Simulation summary

According to DFT (PBEsol), OsNbLi2S6 (space group R-3, no. 148) (at p = 4 GPa) has a change in volume of -5.277 %.
According to r2SCAN meta-GGA, Ti2Si3C5 (space group P3m1, no. 156) (at p = 8 GPa) has a change in volume of -3.713 %.
According to DFT (PBE), AgInSi2O6 (space group I-42m, no. 121) (at p = 4 GPa) has a change in volume of -1.763 %.
According to r2SCAN meta-GGA, hexagonal close-packed Zn (at p = 10 GPa) has a change in volume of -9.711 %.
According to DFT (PBE), SnGe5Si2 (space group R3m) (at 4.5 GPa) has a change in volume of -6.236 %.
At the r2SCAN meta-GGA level, Au6Cs4S5 (space group P31m, no. 157) (at p = 1 GPa) shows a change in volume of -6.115 %.
At the DFT (PBEsol) level, Ni3Co3FeMn (space group P-4m2, no. 115) (at p = 6 GPa) shows a change in volume of -2.869 %.
According to rVV10, Ge5C7 (space group P3m1, no. 156) (at p = 2 GPa) has a change in volume of -1.857 %.